bilayer of WSSe (S-W-Se from the bottom) on MoSSe (Se-Mo-S from the bottom) in AbA CbC stacking, sites labeled bottom to top, uppercase for anions and lowercase for cations, strained to the same lattice parameter by optB86b-vdW (remark: not checked against measurements) → electrostatic potential step Δφ across the slab (vacuum above minus below) 18.1 mV, rigid-layer shear (C) mode frequency 15.3 cm⁻¹, interlayer breathing frequency ωLB in the rigid-layer model 27.8 cm⁻¹
anti-aligned PtSe2 bilayer in the AbC AcB registry, with +4% biaxial strain applied, stacking notation starts at the bottom, capitals mark anions by HSE06-D3(BJ) on r2SCAN+rVV10 geometries (remark: not checked against measurements) → electrostatic potential step Δφ across the slab (vacuum above minus below) 90.5 mV
5-layer stack of BN in Ab Ca Ac Ba Ab stacking, stacking sequence read from the bottom up, capital letters denote anions by HSE06-D3(BJ) on r2SCAN+rVV10 geometries (remark: not checked against measurements) → electrostatic potential step Δφ across the slab (vacuum above minus below) -233.2 mV, out-of-plane dipole moment per unit area P_2D (positive upward) -2.065 pC/m
a 3-layer stack of WSe2 in AbA BcB AbA stacking, sites lettered from the bottom, anions in capitals by HSE06-D3(BJ) on r2SCAN+rVV10 geometries (remark: not checked against measurements) → electrostatic potential step Δφ across the slab (vacuum above minus below) 0.0 mV, out-of-plane dipole moment per unit area P_2D (positive upward) 0.000 pC/m